First-principles data

Task: estimate the r²SCAN+rVV10 result for Ba6BiSb2At3 (C2/m).
Answer: mean Bader charge (Ba) 1.33 e, mean Bader charge (Bi) -1.81 e, mean Bader charge (Sb) -1.86 e and mean Bader charge (At) -0.82 e

Task: estimate the r²SCAN+rVV10 result for C3H4BN2Cl3 (P-1).
Answer: mean Bader charge (C) 0.64 e, mean Bader charge (H) 0.25 e, mean Bader charge (B) 2.13 e, mean Bader charge (N) -1.45 e and mean Bader charge (Cl) -0.72 e

Task: estimate the r²SCAN+rVV10 result for SnGaAg2Te4 (No. 42).
Answer: mean Bader charge (Ag) 0.13 e, mean Bader charge (Ga) 0.68 e, mean Bader charge (Sn) 0.73 e and mean Bader charge (Te) -0.42 e

Q: What does r²SCAN give for AuAg2Sc (No. 119)?
A: The mean Bader charge (Sc) is 1.66 e, the mean Bader charge (Ag) is -0.33 e and the mean Bader charge (Au) is -1.00 e.

Q: What does r²SCAN give for Sr2SF2 (No. 164)?
A: The mean Bader charge (Sr) is 1.62 e, the mean Bader charge (S) is -1.50 e and the mean Bader charge (F) is -0.87 e.

Task: estimate the r²SCAN result for InRh2Si (No. 59).
Answer: mean Bader charge (Rh) -0.90 e, mean Bader charge (In) 0.61 e and mean Bader charge (Si) 1.20 e

Task: estimate the r²SCAN+rVV10 result for ZnSrRbCl5 (No. 15).
Answer: mean Bader charge (Rb) 0.88 e, mean Bader charge (Sr) 1.63 e, mean Bader charge (Zn) 1.19 e and mean Bader charge (Cl) -0.74 e

Q: What does r²SCAN+U+rVV10 give for Fe2VBr8 (C2/m)?
A: The mean Bader charge (Fe) is 1.38 e, the mean Bader charge (V) is 1.42 e and the mean Bader charge (Br) is -0.52 e.

Task: estimate the r²SCAN+rVV10 result for Ca2TeI2 (R-3m).
Answer: mean Bader charge (Ca) 1.50 e, mean Bader charge (Te) -1.47 e and mean Bader charge (I) -0.76 e

Task: estimate the r²SCAN result for Al2Pt7CaSr2 (No. 166).
Answer: mean Bader charge (Sr) 1.38 e, mean Bader charge (Ca) 1.45 e, mean Bader charge (Pt) -1.20 e and mean Bader charge (Al) 2.10 e

Task: estimate the r²SCAN+rVV10 result for RhLa4Se3 (No. 65).
Answer: mean Bader charge (La) 1.54 e, mean Bader charge (Rh) -1.88 e and mean Bader charge (Se) -1.43 e

Q: What does r²SCAN give for MnPd7Sb2 (I4/mmm)?
A: The mean Bader charge (Mn) is 0.97 e, the mean Bader charge (Pd) is -0.31 e and the mean Bader charge (Sb) is 0.61 e.

Q: What does r²SCAN give for Fe4GaSb12 (Im-3)?
A: The mean Bader charge (Fe) is 0.07 e, the mean Bader charge (Ga) is 0.32 e and the mean Bader charge (Sb) is -0.05 e.

Q: What does r²SCAN give for HgNa6F8 (No. 225)?
A: The mean Bader charge (Na) is 0.90 e, the mean Bader charge (Hg) is 1.20 e and the mean Bader charge (F) is -0.82 e.

Q: What does r²SCAN give for NiCo2ScB (No. 123)?
A: The mean Bader charge (Sc) is 1.60 e, the mean Bader charge (Co) is -0.29 e, the mean Bader charge (Ni) is -0.43 e and the mean Bader charge (B) is -0.58 e.

Q: What does r²SCAN give for ScNiSb2 (P4/nmm)?
A: The mean Bader charge (Sc) is 1.56 e, the mean Bader charge (Ni) is -0.43 e and the mean Bader charge (Sb) is -0.57 e.